Computed values

Q: What does r2SCAN+rVV10 give for LiAgHfTe3 (space group P21/m)?
A: The mean atomic volume is 26.7 Å^3/atom.

Task: estimate the r2SCAN result for ZrTa2Mn3 (space group P4/mmm).
Answer: mean atomic volume 14.7 Å^3/atom